{"formula": "RhRu2Sc3", "sg": "P-3m1, #164", "xc": "WC", "remark": "doubtful: it includes the strain energy of another functional's geometry", "ΔE_mix vs. Pm-3m ScRh and Pm-3m ScRu [meV atom⁻¹]": -25.17}
{"formula": "Rh2RuSc3", "sg": "P-3m1, #164", "xc": "optB88-vdW", "remark": "doubtful: it includes the strain energy of another functional's geometry", "ΔE_mix vs. Pm-3m ScRh and Pm-3m ScRu [meV atom⁻¹]": -32.53}